Calculations on H4SnNI3 (R3) with MACE-MPA-0 (machine-learned potential) yield a modulus of rigidity (Hill average) of 3.86 GPa, a VRH-averaged elastic modulus E of 10.17 GPa, a second-order elastic constant C11 of 17.67 GPa, a second-order elastic constant C12 of 10.82 GPa, a second-order elastic constant C13 of 4.88 GPa and a second-order elastic constant C33 of 11.72 GPa.
With HSE06, we obtain for LaCo4Al3 (R-3m) an average volume per atom of 14.2 Å³/atom.
With r²SCAN, we obtain for AlB4N5 (Imm2) (remark: doubtful) a harmonic mean of the directional hole effective masses of 0.745 m₀.
With r²SCAN, we obtain for MnFe2ZnN (P4/mmm) (-1% biaxial strain in the (110) plane) a wavenumber of the lowest-lying optical phonon at the Brillouin zone centre (negative if imaginary) of 148.3 cm⁻¹.
Calculations on Cs2PdCuCl6 (I4/mmm) with HSE06 yield an enthalpy of formation of -1.22 eV atom⁻¹.
Calculations on TiIr2In (Fm-3m) with RPA@r2SCAN yield an enthalpy of formation of -0.54 eV atom⁻¹.
With HSE06+D3(BJ), we obtain for TiSn2Se6 (C2/m) a calculated minimum vertical band gap of 0.901 eV.
With PBEsol, we obtain for La2PdSn (P4/mmm) a density of 8.050 g/cm^3, a mean nearest-neighbour (NN) spacing of 3.265 Å, a mean interatomic distance between palladium and its 12 nearest neighbouring atoms of 3.333 Å and a mean interatomic distance between lanthanum and its 12 nearest neighbouring atoms of 3.333 Å.